Computed values

Q: What does TM give for Ru10TiTa (Imm2)?
A: The density of states within about 0.4 eV of the Fermi level is 1.052 states/eV per atom.